iron iodide (FeI₃) (P3̄1m, no. 162); r2SCAN+rVV10; volume 34.7 Å³/atom